First-principles data

Within r2SCAN+rVV10 with independent particles and G0W0's gap, NaTaTe<sub>2</sub> (#194) (remark: on G0W0's gap) is found to have a photovoltaic efficiency limit for an absorber thickness of 500 nm of 19.8 % and an α(1064 nm) of 7.38 per μm.
ordered CaMgGe<sub>0.5</sub>Si<sub>0.5</sub> (#99) was studied in r2SCAN with independent particles and G0W0's gap (remark: on G0W0's gap), where its photovoltaic efficiency limit for an absorber thickness of 500 nm equals 18.1 % and its α(1064 nm) equals 4.46 per μm.